First-principles data

Formula  Space group  System  Method  Remark  Energy of formation [eV]
triclinic Ga5Al2As2Sb5  P1  neutral vacant Al site (next to 4 Sb), 28-atom cell, from the pure elements  DFT-r2SCAN  doubtful  2.5